Simulation summary

β-silicon nitride (space group No. 176), Mn_Si, overall spin moment 2 μB when the defect charge is +1, 3 μB when it is 0
functional: DD-r2SCAN
remark: such values missed their lab check
Franck–Condon relaxation energy in charge state +1 after a vertical transition from charge state 0: 0.72 eV
Huang–Rhys factor on the q = +1 potential energy surface, starting from the q = 0 structure: 9.8
effective phonon frequency ħΩ for charge state +1 in the +1/0 configuration coordinate diagram: 63 meV
Franck–Condon relaxation energy in charge state 0 after a vertical transition from charge state +1: 0.87 eV
Huang–Rhys factor on the q = 0 potential energy surface, starting from the q = +1 structure: 12
effective phonon frequency ħΩ for charge state 0 in the +1/0 configuration coordinate diagram: 66 meV

zinc-blende SiGe, C_i, ordered alloy, total magnetic moment 0 μB for q = 0 and 1 μB for q = -1
functional: r2SCAN meta-GGA
remark: such values missed their lab check
Franck–Condon relaxation energy in charge state 0 after a vertical transition from charge state -1: 0.14 eV
Huang–Rhys factor on the q = 0 potential energy surface, starting from the q = -1 structure: 9.3
effective phonon frequency ħΩ for charge state 0 in the 0/-1 configuration coordinate diagram: 15 meV
Franck–Condon relaxation energy in charge state -1 after a vertical transition from charge state 0: 0.05 eV
Huang–Rhys factor on the q = -1 potential energy surface, starting from the q = 0 structure: 4.6
effective phonon frequency ħΩ for charge state -1 in the 0/-1 configuration coordinate diagram: 12 meV

InGaZnO4 (IGZO) (space group No. 10), V_O-Al_Zn pair, ordered-cation model, O site with local environment In×3, Zn×1, mean 2.12 Å, N↑ − N↓ equivalent to 0 μB at q = +3 and 1 μB at q = +2
functional: HSE06 hybrid DFT
remark: one charge is never the lowest (negative U); the pair isn't bound at some charges; such values missed their lab check
Franck–Condon relaxation energy in charge state +3 after a vertical transition from charge state +2: 0.96 eV
Huang–Rhys factor on the q = +3 potential energy surface, starting from the q = +2 structure: 36
effective phonon frequency ħΩ for charge state +3 in the +3/+2 configuration coordinate diagram: 22 meV
effective phonon frequency ħΩ for charge state +2 in the +3/+2 configuration coordinate diagram: 20 meV
emission linewidth at 0 K for hole capture by the +2 charge state: 0.44 eV

baddeleyite-type hafnium oxide, Os_Hf, overall spin moment 0 μB when the defect charge is -2, 1 μB when it is -3
functional: HISS
remark: a lower electronic state was found; one charge is never the lowest (negative U); from an extrapolated curve; such values missed their lab check
Franck–Condon relaxation energy in charge state -3 after a vertical transition from charge state -2: 3.55 eV

wurtzite gallium nitride, Au_Ga, overall spin moment 1 μB when the defect charge is -1, 0 μB when it is -2
functional: HSE06 hybrid DFT
remark: such values missed their lab check
Franck–Condon relaxation energy in charge state -1 after a vertical transition from charge state -2: 0.49 eV
Huang–Rhys factor on the q = -1 potential energy surface, starting from the q = -2 structure: 19
effective phonon frequency ħΩ for charge state -1 in the -1/-2 configuration coordinate diagram: 20 meV
Franck–Condon relaxation energy in charge state -2 after a vertical transition from charge state -1: 0.51 eV
Huang–Rhys factor on the q = -2 potential energy surface, starting from the q = -1 structure: 20
effective phonon frequency ħΩ for charge state -2 in the -1/-2 configuration coordinate diagram: 20 meV

corundum (alumina), Ru_Al, overall spin moment 3 μB when the defect charge is +2, 2 μB when it is +1
functional: HSE06 hybrid DFT
remark: such values missed their lab check
Franck–Condon relaxation energy in charge state +2 after a vertical transition from charge state +1: 0.99 eV
Huang–Rhys factor on the q = +2 potential energy surface, starting from the q = +1 structure: 11
effective phonon frequency ħΩ for charge state +2 in the +2/+1 configuration coordinate diagram: 77 meV
Franck–Condon relaxation energy in charge state +1 after a vertical transition from charge state +2: 1.02 eV
Huang–Rhys factor on the q = +1 potential energy surface, starting from the q = +2 structure: 12
effective phonon frequency ħΩ for charge state +1 in the +2/+1 configuration coordinate diagram: 78 meV

4H-silicon carbide, Fe_i, net magnetization 2 μB (q = +2), 3 μB (q = +1), metastable geometry for q = +2
functional: HISS
remark: a lower electronic state was found; such values missed their lab check
Franck–Condon relaxation energy in charge state +2 after a vertical transition from charge state +1: 0.46 eV
Huang–Rhys factor on the q = +2 potential energy surface, starting from the q = +1 structure: 7.4
effective phonon frequency ħΩ for charge state +2 in the +2/+1 configuration coordinate diagram: 57 meV
Franck–Condon relaxation energy in charge state +1 after a vertical transition from charge state +2: 0.46 eV
Huang–Rhys factor on the q = +1 potential energy surface, starting from the q = +2 structure: 7.5
effective phonon frequency ħΩ for charge state +1 in the +2/+1 configuration coordinate diagram: 55 meV

low quartz (silica), Se_O, net magnetization 2 μB (q = +2), 1 μB (q = +1), metastable geometry for q = +1
functional: DD-r2SCAN
remark: the spin is unsure; such values missed their lab check
Franck–Condon relaxation energy in charge state +2 after a vertical transition from charge state +1: 1.08 eV
Huang–Rhys factor on the q = +2 potential energy surface, starting from the q = +1 structure: 31
effective phonon frequency ħΩ for charge state +2 in the +2/+1 configuration coordinate diagram: 27 meV
Franck–Condon relaxation energy in charge state +1 after a vertical transition from charge state +2: 1.12 eV
Huang–Rhys factor on the q = +1 potential energy surface, starting from the q = +2 structure: 32
effective phonon frequency ħΩ for charge state +1 in the +2/+1 configuration coordinate diagram: 27 meV

GeSi3 (space group No. 115), Li_Ge, alloy with an ordered atomic arrangement
functional: HSE06 hybrid DFT
remark: a charge may not be stable; unreliable, as a larger cell changes the relaxation energy greatly; this method missed its lab check on levels
relaxation energy for hole capture in charge state -1: 0.22 eV
average phonon energy for hole capture in charge state -1: 31 meV

zinc-blende aluminum arsenide (space group No. 216), Co_Al, overall spin moment 2 μB when the defect charge is 0, 3 μB when it is -1
functional: HSE06 hybrid DFT
remark: from an extrapolated curve; such values missed their lab check
Franck–Condon relaxation energy in charge state 0 after a vertical transition from charge state -1: 0.09 eV
Huang–Rhys factor on the q = 0 potential energy surface, starting from the q = -1 structure: 4.3

zinc-blende gallium arsenide, As_Ga, overall spin moment 0 μB when the defect charge is +2, 1 μB when it is +1
functional: HSE06 hybrid DFT
remark: such values missed their lab check
Franck–Condon relaxation energy in charge state +2 after a vertical transition from charge state +1: 0.16 eV
Huang–Rhys factor on the q = +2 potential energy surface, starting from the q = +1 structure: 7.5
effective phonon frequency ħΩ for charge state +2 in the +2/+1 configuration coordinate diagram: 20 meV
Franck–Condon relaxation energy in charge state +1 after a vertical transition from charge state +2: 0.16 eV
Huang–Rhys factor on the q = +1 potential energy surface, starting from the q = +2 structure: 7.9
effective phonon frequency ħΩ for charge state +1 in the +2/+1 configuration coordinate diagram: 20 meV

diamond-cubic germanium (space group No. 227), Ni_Ge, overall spin moment 2 μB when the defect charge is 0, 1 μB when it is -1
functional: r2SCAN meta-GGA
remark: the spin is unsure; from an extrapolated curve; such values missed their lab check
Franck–Condon relaxation energy in charge state 0 after a vertical transition from charge state -1: 0.07 eV
Huang–Rhys factor on the q = 0 potential energy surface, starting from the q = -1 structure: 7.7

zinc-blende gallium phosphide (space group No. 216), W_Ga, overall spin moment 1 μB when the defect charge is 0, 0 μB when it is -1
functional: DD-r2SCAN
remark: such values missed their lab check
Franck–Condon relaxation energy in charge state 0 after a vertical transition from charge state -1: 0.08 eV
Huang–Rhys factor on the q = 0 potential energy surface, starting from the q = -1 structure: 2.9
effective phonon frequency ħΩ for charge state 0 in the 0/-1 configuration coordinate diagram: 24 meV
Franck–Condon relaxation energy in charge state -1 after a vertical transition from charge state 0: 0.08 eV
Huang–Rhys factor on the q = -1 potential energy surface, starting from the q = 0 structure: 2.9
effective phonon frequency ħΩ for charge state -1 in the 0/-1 configuration coordinate diagram: 24 meV

bixbyite In2O3 (space group Ia-3), vacancy of O next to interstitial H, net spin 0 μB at charge +3 and 1 μB at charge +2
functional: HISS
remark: one charge is never the lowest (negative U); the pair isn't bound at some charges; from an extrapolated curve; such values missed their lab check
Franck–Condon relaxation energy in charge state +2 after a vertical transition from charge state +3: 0.56 eV
Huang–Rhys factor on the q = +2 potential energy surface, starting from the q = +3 structure: 19

monoclinic ZrO2 (space group P21/c), W on Zr's site, net spin 2 μB at charge 0 and 3 μB at charge -1
functional: DD-r2SCAN
remark: such values missed their lab check
Franck–Condon relaxation energy in charge state 0 after a vertical transition from charge state -1: 1.37 eV
Huang–Rhys factor on the q = 0 potential energy surface, starting from the q = -1 structure: 36
effective phonon frequency ħΩ for charge state 0 in the 0/-1 configuration coordinate diagram: 33 meV
effective phonon frequency ħΩ for charge state -1 in the 0/-1 configuration coordinate diagram: 26 meV

c-silicon, F_i-V_Si pair, overall spin moment 0 μB when the defect charge is +1, 1 μB when it is 0
functional: HISS
remark: such values missed their lab check
Franck–Condon relaxation energy in charge state +1 after a vertical transition from charge state 0: 0.31 eV
Franck–Condon relaxation energy in charge state 0 after a vertical transition from charge state +1: 0.01 eV

wurtzite AlN (space group P63mc), Y on Al's site next to a vacancy of Al, net spin 3 μB at charge 0 and 2 μB at charge -1
functional: DD-r2SCAN
remark: the spin is unsure; such values missed their lab check
Franck–Condon relaxation energy in charge state 0 after a vertical transition from charge state -1: 0.63 eV
Huang–Rhys factor on the q = 0 potential energy surface, starting from the q = -1 structure: 10
effective phonon frequency ħΩ for charge state 0 in the 0/-1 configuration coordinate diagram: 50 meV
Franck–Condon relaxation energy in charge state -1 after a vertical transition from charge state 0: 0.61 eV
Huang–Rhys factor on the q = -1 potential energy surface, starting from the q = 0 structure: 9.9
effective phonon frequency ħΩ for charge state -1 in the 0/-1 configuration coordinate diagram: 51 meV